- YCd2SrTe4 (Imma, orthorhombic), Imma ordering, 46% unlike pairs: HSE06 (remark: doubtful: it includes the strain energy of another functional's geometry) relative energy vs. P2/m ordering -0.152 meV per atom
- Ga2SeS (R3m), R3m order with 50% unlike pairs: rev-vdW-DF2 relative energy vs. P2/m ordering 2.153 meV per atom